La2BaSe4 (I-42d) / HSE06 hybrid DFT / net magnetic moment μ: 0.00 μB per atom
MgLu2Te4 (Fd-3m) / r2SCAN0 / net magnetic moment μ: 0.00 μB per atom
β-Ti3Au (Pm-3n) / r2SCAN meta-GGA / net magnetic moment μ: 0.00 μB per atom
MnFe2Ga3 (Cmmm) / r2SCAN meta-GGA / net magnetic moment μ: 0.00 μB per atom